Computed values

| Compound | Space group | Case | Functional | Conduction band minimum below the vacuum level [eV] |
|---|---|---|---|---|
| thallium(I) hexafluoroarsenate | R-3 | (11-20) surface, 7.6 Å thin film | hybrid DFT (HSE06) | 3.23 |
| InGaSe2 | P3m1 | 2D slab, number of layers: 2 | HSE06@PBE | 4.33 |